Simulation summary

Pb1 Sn1 in P4/mmm; WC (remark: doubtful: it includes the strain energy of another functional's geometry); mixing energy relative to Pb and Sn in the Fm-3m structure 12.63 meV per atom